When CsCuPTeSe2 (P21/c, monoclinic) is calculated with DFT-HSE06, the theoretical band gap is 1.96 eV.
We ran DFT-HSE06 on Mg4CrS5 (Cc, monoclinic) and found that its theoretical band gap is 1.90 eV.
We ran DFT-HSE06 on CoMnSe2 (P-4m2, tetragonal) and found that its theoretical band gap is 2.51 eV.
We ran r2SCANh on Rb4Hf4Ge3O16 (P-4) and found that its theoretical band gap is 4.81 eV.
When Cs2TlInAs2 (Ibam, orthorhombic) is calculated with r2SCAN+rVV10, the theoretical band gap is 0.34 eV.
We ran DFT-HSE06 on NaDyS2 (R-3m, rhombohedral) (remark: 4f levels left out) and found that its theoretical band gap is 3.16 eV.
When Sn9W4Se4S19 (P3) is calculated with HSE06+D3, the theoretical band gap is 0.73 eV.
When Co4Al2O9 (P-3c1, trigonal) is calculated with DFT-HSE06, the theoretical band gap is 3.98 eV.